Simulation summary

single-atom Au on H-saturated diamond(111) (one H per top-layer C) / r²SCAN+rVV10 / shortest adatom–H bond length at the global-minimum site: 2.26 Å / had at the global-minimum site (zero at the clean surface's outermost atom): 1.77 Å / Bader charge at the lowest-energy site: -0.16 e / adatom local spin magnetic moment, magnitude, by Hirshfeld analysis at the energetically most favourable site: 0.72 Bohr magnetons